Calculated properties

## bare Ru(0001) as against amorphous SiO2 with 4.1 × 10¹⁴ OH/cm², initial uptake of (1-ethyl-1,4-cyclohexadiene)(ethylbenzene)ruthenium after the inhibitor butanal (100 Pa; a full layer wherever it stays), precursor partial pressure 10 Pa
transition-state theory on optB88-vdW//r2SCAN+rVV10 (no better than guessing on published processes) results
remark: r2SCAN+rVV10 missed its lab check on sticking probabilities; first steps on ideal surfaces, not a film's selectivity; one patch of a glass that a learned potential made; the reference surface relaxed to a lower form; the slab has a lower form; this approach missed its lab check on selectivity; uptake on Ru(0001) is rough; uptake on SiO2 is rough
base-10 logarithm of the uptake rate on Ru(0001) relative to SiO2 at 150 °C: -17.1